Computed values

| Compound | Method | Hole mobility calculated with full matrix elements [cm² V⁻¹ s⁻¹] |
|---|---|---|
| chalcopyrite-type P2SiZn | full matrix elements in PBEsol, on HSE06's bands | 380 |